We ran PBE on trigonal HfWVC₃ (space group P3̄m1) (ordered, space group P3̄m1, 0% unlike pairs) and found that its ΔH_f is -0.40 eV atom⁻¹.
When trigonal Hf₃TiAl₂C₂ (space group P3m1) (+1.5% biaxial strain in (101̄0), no Poisson relaxation) is calculated with r²SCAN (remark: doubtful), the total energy per atom referenced to zero strain is 7.796 meV/atom.
We ran WC on antiperovskite MnFe₃N (-1% axial strain in the [110] direction) and found that its net spin moment is 1.81 μB/atom.
When trigonal Hf₄ZrSe₁₀ (space group P3̄m1) (+1.2% (0001) biaxial strain) is calculated with PBE+D3(BJ) (remark: doubtful: the gap is so narrow that the bands may be inverted), the electron effective mass m* is 0.49 m₀.
We ran LDA on tetragonal YScAlN₃ (space group I4mm) and found that its ΔH_f is -1.83 eV atom⁻¹.
We ran rev-vdW-DF2 on MoReSe4 (space group R3m) and found that its calculated E_gap is 0.00 eV.
We ran PET-OMAD-S (machine-learned potential) on CsGeCl3 (space group R3m) and found that its single-crystal elastic constant C44 is 11.43 GPa, its Poisson's ratio (Hill) is 0.205, its longitudinal wave velocity of the polycrystalline aggregate is 2.545 km s⁻¹, its transverse wave speed c_T in a polycrystalline solid is 1.550 km s⁻¹ and its elastic-constant Debye temperature T_D is 164.4 K.
When orthorhombic TiSi (titanium monosilicide) (space group Cmmm) is calculated with PBEsol, the volume is 14.2 Å³/atom.